Computed values

Compound	Symmetry	Functional	Remark	E_mix (ref. K2Pb2Ge2O7 and K2Sr2Ge2O7, both P-3) [meV atom⁻¹]
trigonal K2SrPbGe2O7	P3	HSE06	doubtful: the cell and its end members may not have kept one structure	2.910